Computed values

We ran DFT-r2SCAN on rhombohedral MgZr3Rh4 (space group #166) and found that its mean atomic volume is 17 Å3/atom. When MnZnF4 (space group P21/c) is calculated with DFT-PBEsol (remark: not the ground state), the mean atomic volume is 12 Å3/atom. We ran PET-MAD-S 1.6 (machine-learned potential) on tetragonal Ti4Mo5 (space group #139) and found that its mean atomic volume is 16 Å3/atom. When triclinic Ag2Zn2InGaS6 (space group #1) is calculated with DFT (LDA), the mean atomic volume is 21 Å3/atom.